DFT results

CaTiBr₆ (calcium titanium bromide) (R3̄, no. 148) was studied in PBEsol, where its crystal density equals 4.087 g/cm3, its nearest-neighbor distance averaged over all atoms equals 2.549 Å, its unit cell dimension a equals 6.628 Å, its lattice parameter c equals 18.18 Å and its mean first-shell distance ⟨R⟩ for the Br site equals 2.501 Å.

Within B3LYP, K2AcBiSe4 (P2/m) is found to have a calculated minimum direct band gap of 2.917 eV.